Calculated properties

* Mg₂VO₄ in C2/m: OFR2 formation energy per atom -2.57 eV/atom
* LaYO₃ (lanthanum yttrium oxide) in R3̄: rVV10 (remark: doubtful: it includes the strain energy of another functional's geometry) formation energy per atom -3.69 eV/atom
* Mo₃S₄SeTe in Cm: DFT (LDA) (remark: doubtful: it includes the strain energy of another functional's geometry) formation energy per atom -0.88 eV/atom
* Ni₅In in C2/m: mBEEF (remark: doubtful: it includes the strain energy of another functional's geometry) formation energy per atom 0.00 eV/atom
* ZrAlGe in P6̄2m: DFT-PBEsol formation energy per atom -0.53 eV/atom
* V₂Rh₃ in Immm: AM05 formation energy per atom -0.35 eV/atom
* CaSrSi in F4̄3m: DFT-PBEsol formation energy per atom -0.39 eV/atom
* Ga4NP2Bi in Pmm2: DFT-r2SCAN formation energy per atom -0.13 eV/atom